DFT results

Crystal; Functional; Remark; ΔE‡ from the separately adsorbed reactants [eV]
the reaction CH3CNC* + O* → CH2CNC* + OH* on Ru(10-15); RPBE//rev-vdW-DF2; -; 1.72
cyclo[CCCHCHCHCH]* + O* → cyclo[CCCCHCHCH]* + OH* on Rh(211); optB88-vdW//rev-vdW-DF2; the same calculation in rev-vdW-DF2 missed its lab check; 1.59
step in which adsorbed MoO2I2 and adsorbed Zn react to give adsorbed MoO2I and adsorbed ZnI on Mo(110); rev-vdW-DF2; "this method missed its lab check; the barrier may be too low, as DFT didn't follow the whole path"; 1.14
the reaction BH3* + F* → BH2* + HF* on Ir(111); rev-vdW-DF2; this method missed its lab check; 0.49